First-principles data

When GaN (space group P6_3mc) doped with 6.1×10²⁰ cm⁻³ of Te replacing 1.39% of the N atoms (neutral dopants arranged periodically, fixed undoped r2SCAN cell, without spin-orbit interaction) is calculated with TASK on r2SCAN geometries (remark: not checked against measurements), the shift of the valence band edge on doping (aligned at the host's cores) is 0.034 eV, the spectral weight kept by the valence band edge is 94 %, the share of the valence band edge on Te is 9.2 %, the shift of the conduction band edge on doping (aligned at the host's cores) is -0.043 eV, the spectral weight kept by the conduction band edge is 96 % and the share of the conduction band edge on Te is 0.4 %.